Computed values

We ran ωB97X-D3(BJ) on the reactant complex of the gas-phase reaction Ru(cyclo[CHCHCHCHN])(EtCp) + Si(NH2)4 → Ru(NHSi(NH2)3)(EtCp) + cyclo[CHCHCHCHNH] (singlet; second reactant: a molecular model of an amino group; surface modeled: silicon nitride) and found that its hydrogen–nitrogen distance for the bond that the reaction forms is 2.24 Å and its MBO of the H–N bond that forms in the reaction is 0.02.

When atomic H adsorbed on Ni/Si-terminated NiSi(111) precovered with 1.9 acac per nm² (1.54 nm² cell, acac: acetylacetonate) is calculated with rev-vdW-DF2 (remark: this method missed its lab check on clean surfaces; the clean surface's cell may differ in width), the adsorption energy relative to that on the clean surface (positive = destabilized) is 0.03 eV.

We ran rev-vdW-DF2 on CH$_{3}$C(CH$_{2}$)N(ads) on Al$_{3}$Ta(110) with Al termination and found that its net Bader charge of the adsorbate is -1.56 e, its adsorption-induced work function shift Δφ for a surface area of 1.4 nm² per adsorbate is -0.11 eV and its highest harmonic vibrational frequency of the adsorbate is 3132 cm-1.

When Ni-Si divacancy in NiSi2 (space group Fm-3m) is calculated with RPBE + transition-state theory with r2SCAN vibrations (remark: the same calculation in r2SCAN missed its lab check on diffusion in compounds; an unusually large prefactor, for which the harmonic approximation is untested), the log10 D$_{d}$ (D$_{d}$ in cm²/s, diffusivity of the defect itself, T = 300 °C) is -11.2.

When one Hf atom on free-standing pristine monolayer 1H-WSe2 is calculated with HSE06+rVV10 on r2SCAN+rVV10 geometries (remark: the same calculation in r2SCAN+rVV10 missed its lab check; the highest hop lies on one face, not in the crossing), the transition-state energy relative to the isolated atom, for passage through the sheet is -1.28 eV.

When the reaction Ge-O + HF → Ge-F + H-O of one molecule with one Ge-O bond in amorphous-phase GeO$_{2}$ (via the lowest-energy TS located among the bonds studied) is calculated with r2SCAN on r2SCAN+rVV10 geometries (remark: barely checked against measurements; a learned potential made the glass; probably about 0.2 eV too low, to judge by coupled cluster on molecules; the attacked bond doesn't fully break), the energy barrier relative to the most stable pre-reaction complex at the bond is 0.41 eV.

When cesium interstitial in hydrogenated silicon nitride glass (SiN:H), 20 at.% hydrogen (total charge +1, sample mean over the set of cells) is calculated with HSE06 on r2SCAN geometries (remark: not checked against measurements; the glass is a bond-switching model; the guest binds to a flaw of the glass in some cells), the migration energy barrier to a distance of 10 Å, referenced to the lowest site is 4.91 eV.

We ran r²SCAN on interstitial H diffusion in sinoite (disilicon dinitride oxide) (path: the lowest for long-range travel along one line, charge -1) (remark: not checked against measurements) and found that its diffusion barrier is 0.93 eV.

When gaseous GeMe3(O2CH) (name: (formato)trimethylgermane) is calculated with ωB97X-D3(BJ), the largest C–Ge–O bond angle is 150 degrees and the angle subtended at Ge by two O atoms is 50 degrees.

We ran transition-state theory on RPBE//r2SCAN+rVV10 on the reaction O-Ru(C5H5)* + H2 → O-RuH* + CpH (co-reactant's ligand exchange; following O-H* + RuCp2 → O-Ru(C5H5)* + CpH; the grafted Ru is bonded to one O and one OH of the surface) on α-cristobalite SiO$_{2}$(101) with 4.9 Q3 silanols (single Si-OH) per nm² (periodic surface cell, 1.63 nm²) (remark: r2SCAN+rVV10 missed its lab check on barriers; a spin crossing wasn't calculated; the products lie above the transition state) and found that its log10 of the rate in s⁻¹ per unoccupied site for gas-phase reactant at 1 Torr crossing the barrier at 100 °C is -14.3, its log10 of the rate in s⁻¹ per unoccupied site for gas-phase reactant at 1 Torr crossing the barrier at 200 °C is -10.6, its log10 of the rate in s⁻¹ per unoccupied site for gas-phase reactant at 1 Torr crossing the barrier at 300 °C is -8.2 and its log10 of the rate in s⁻¹ per unoccupied site for gas-phase reactant at 1 Torr crossing the barrier at 400 °C is -6.5.

We ran RPBE//rev-vdW-DF2 on formation of cyclo[CCCH$_{2}$CH$_{2}$CH(O)CH]* and H* from cyclo[CCHCH(O)CH$_{2}$CH$_{2}$CH]* on the Ru(0001) facet (remark: not checked against measurements) and found that its reaction energy with each species adsorbed separately is -0.07 eV.

We ran r2SCAN+rVV10 on an adatom of C on free-standing monolayer 1T-SnS2 (remark: the same atoms are lower as another defect; not checked against measurements) and found that its formation energy when neutral (from graphite) is 4.46 eV.

We ran r2SCAN+rVV10 on wurtzite Al$_{0.75}$Sc$_{0.25}$N:Zr with 6.25% cation-site substitution and 2.08% of cation sites vacant for charge compensation ((0001) film, biaxial strain ε = +1%, one quasi-random cation arrangement in an Al$_{32}$Sc$_{12}$Zr$_{3}$N$_{48}$ cell) and found that its mean in-plane Born effective charge of Al (plane normal to c) is 2.65 e, its average Born effective charge of Al along the c axis is 2.79 e, its mean in-plane Born effective charge of Sc (plane normal to c) is 2.99 e, its average Born effective charge of Sc along the c axis is 3.42 e, its mean in-plane Born effective charge of Zr (plane normal to c) is 3.86 e and its average Born effective charge of Zr along the c axis is 4.67 e.

We ran B2GP-PLYP-D3(BJ)//ωB97X-D3(BJ) on gaseous FeOF⁺ (quintet, cation of: fluorooxoiron) (remark: a ground state's spin is unsure; spin-contaminated; an electronic state is unsure) and found that its electronic energy difference E(septet) − E(quintet) is -0.09 eV.

We ran ωB97M-V/C-PCM//B3LYP-D4 on the aqueous cleavage of the Si-O bond of Si(OH)3-OH by two HF (extra explicit H2O: 3, etchant: 1 mol/L, preassociated, mechanism: associative, path: alternative to lowest found) (remark: this method missed its lab check) and found that its activation free energy at 25 °C (largest rise from the reactants or any earlier minimum) is 63.0 kJ/mol.

We ran r2SCAN+rVV10 on the reaction Cu* + Hacac(g) → Cu vacancy holding 1 H + Cu(acac)(g) at a top Cu atom (originally bonded to 1 O) on clean Cu$_{2}$O(111) surface (1.24 nm^2 surface supercell) (remark: this method missed its lab check on which materials etch; its electronic state is in doubt) and found that its overall ΔE per removed atom is 1.74 eV.

When the reaction O-H* + butanal → O-(butanal·H)* on a-TiO$_{2}$ with an OH site density of 4.1 sites/nm² (simulation cell cross-section 1.46 nm²) is calculated with r2SCAN+rVV10 (remark: this method missed its lab check on barriers; one patch of a glass that a learned potential made), the ΔE‡ (from the adsorbed state) is 0.63 eV and the energy of the transition state with respect to the separated reactants is -0.60 eV.

We ran optB88-vdW//rev-vdW-DF2 on BH$_{2}$Cl(ads) → BH$_{2}$(ads) + Cl(ads) on the Co(0001) surface (remark: not checked against measurements) and found that its reaction energy with each species adsorbed separately is -0.29 eV.

When a Zn atom (bonded to 4 O; 3.36 Å from the defect) at an O vacancy (charge +2; the missing O was bonded to 4 Zn; nearest metals Zn at 2.0 Å, Zn at 2.4 Å, Zn at 2.4 Å, Zn at 2.5 Å and Zn at 3.2 Å) in amorphous ternary oxide containing indium and zinc in a mole ratio of 1 to 5 is calculated with LAK on r2SCAN geometries (remark: such values missed their lab check; a learned potential made the glass; includes a lasting rearrangement of the glass), the zinc-67 quadrupolar coupling C_Q is 26.0 MHz.

When an overlayer of SiF on Si-terminated TaSi$_{2}$(10$\bar{1}$2) (cell cross-section 1.53 nm^2) is calculated with RPBE//rev-vdW-DF2 (remark: not checked against measurements; the surface itself rearranges; at best metastable in rev-vdW-DF2), the average formation energy per adsorbate at a coverage of 12.4 nm⁻², relative to gas-phase HF, SiH$_{4}$ and H$_{2}$ is -0.69 eV.

When C in place of one Si atom 5.1 Å below the Si/Ti-terminated Ti5Si3(0001) surface is calculated with rev-vdW-DF2 (remark: this method missed its lab check on pure metals), the substitutional incorporation energy (C supplied by gaseous CH$_{4}$ minus 2 H$_{2}$, displaced Si going to crystalline Si) is 2.83 eV.

When a C atom (bonded to H and 2 C, and to N of the surface) of intact adsorbed pyridine on bare β-Si3N4(0001) (coverage 0.67 per nm²) is calculated with HSE06 ΔSCF on r2SCAN+rVV10 geometries (remark: not checked against measurements; the surface is metastable, as it has a lower form), the core-level C 1s binding-energy shift (relative to C bonded to H and 2 C in gaseous pyridine, 1.39 and 1.39 Å from its heavy neighbours) is 0.55 eV.

We ran harmonic transition-state theory on rev-vdW-DF2 on the reaction Cu(acac)2* → Cu(CH3C(O)CHC(CH2)O)(acac)* + H* on Al-terminated θ-CuAl2(001) precovered with 5.5 CH3 per nm² (1.83 nm² cell, acac: acetylacetonate) (remark: this method missed its lab check on clean surfaces' barriers; a bond is so stretched that an adsorbate may be little more than its pieces; the layer rearranges into a higher form than its reference, and a lower one may exist; the surface itself rearranges; may be too fast, as any rise to the separated fragments isn't counted) and found that its log10 of the rate constant of the forward reaction in s⁻¹ at 200 °C is 3.8, its log10 of the rate constant of the forward reaction in s⁻¹ at 300 °C is 5.4 and its log10 of the rate constant of the forward reaction in s⁻¹ at 400 °C is 6.5.

When the gas-phase reaction SiBr(CH3)3 → Si(CH2)(CH3)2 + HBr is calculated with RPBE//PBE0-D3(BJ) (remark: the same calculation in ωB97M-V missed its lab check on main-group barriers; the saddle lies below the separated products), the ΔH‡_298 (single step) is 260.3 kJ/mol.

We ran rev-vdW-DF2//r2SCAN+rVV10 on a neutral Zn atom on Ga's site in GaN(0001) 2×2 (N adatoms, H-covered) (periodic surface cell, 1.05 nm²) (remark: r2SCAN+rVV10 missed its lab check; includes a rearrangement of the surface; the polar slab has an unscreened field) and found that its segregation energy from the fifth atomic layer to the top atomic layer (a site that bears an adatom) (negative if favourable) is -0.44 eV.

We ran ωB97M-V/SMD//B3LYP-D4 with no outer waters on the conversion of aqueous [Pb(H$_{2}$O)$_{6}$]²⁺ to [Pb(C$_{2}$H$_{2}$N$_{3}$)(H$_{2}$O)$_{3}$]⁺ with uptake of one C$_{2}$H$_{2}$N$_{3}$⁻ and loss of 3 H$_{2}$O (ligand, in any protonation state: 1,2,4-triazole) (remark: this method missed its lab check; the method's mean absolute error on like measurements is 8.1 log units) and found that its log stability constant (log₁₀ K) at 25 °C is 9.2 and its standard molar Gibbs energy of reaction at 25 °C is -52.5 kJ/mol.

When gaseous Ga(EtCp)Me2 (name: (ethylcyclopentadienyl)dimethylgallium) is calculated with B2GP-PLYP-D3(BJ)//ωB97X-D3(BJ) (remark: not checked against measurements), the vertical ionisation energy (VIE) is 8.06 eV, the adiabatic ionisation potential (AIP) for forming the rearranged cation is 7.40 eV, the adiabatic electron affinity is 0.13 eV and the vertical detachment energy (VDE) of the anion is 1.15 eV.

When h-BN-like GaN with 50% Sc substitution on the cation sublattice, layers constrained to be planar (film constrained in plane to the (0001) net of the wurtzite phase, equibiaxial strain +3%, alloy modeled by one Ga$_{24}$Sc$_{24}$N$_{48}$ SQS) is calculated with DFT-LDA (remark: not checked against measurements), the cell parameter a is 3.459 Å and the c-axis lattice constant is 4.480 Å.

We ran HSE on an O atom (bonded to 1 Al at 1.72 Å and 1 Ga at 1.83 Å with an angle of 127°; 1.0 Å into the amorphous Al2SiO5 from the interface at the Ga face (0001) of GaN) in a stack of Al$_{2}$SiO$_{5}$ layer on the (0001) surface of GaN (remark: one small model of the interface) and found that its ground-state intrinsic atomic orbital (IAO) charge on the oxygen atom is -0.88 e.

When the N_O defect in a-Ga-Zn-O (Ga/Zn = 2/1) (at an O site with original Ga–O bond lengths of 1.86, 1.92 and 2.02 Å) is calculated with r²SCAN (remark: a learned potential made the glass; not checked against measurements, and a related check on crystals missed; a single hole may be bound too weakly; one site in one model), the acceptor level (0/-) below E$_{c}$ is 1.08 eV and the acceptor level (0/-) above E$_{v}$ is 0.47 eV.

When the pre-reactive complex of MoO$_{2}$Br$_{2}$ and NH$_{3}$ in their gas-phase addition to form Mo(NH$_{2}$O)(OH)Br$_{2}$ (singlet spin state) is calculated with PW6B95-D3(BJ)//ωB97X-D3(BJ) (remark: not checked against measurements), the enthalpy relative to the separated reactants at 298 K is -60.7 kJ/mol.

We ran HSE06 on r2SCAN geometries on an In atom (bonded to 6 O; 3.64 Å from the defect) at an O vacancy holding one H (charge +1; as H on metal; the missing O was bonded to 1 In and 2 Zn; nearest metals Zn at 1.8 Å, In at 2.2 Å, Zn at 2.3 Å, In at 2.8 Å and Ga at 3.1 Å) in non-crystalline InGaZnO$_{4}$ formed by cooling at 270 kelvin per picosecond (remark: such values missed their lab check, which had only other elements; a learned potential made the glass; includes a lasting rearrangement of the glass; the sign means little, as η is near 1) and found that its ¹¹⁵In C_Q is -182 MHz.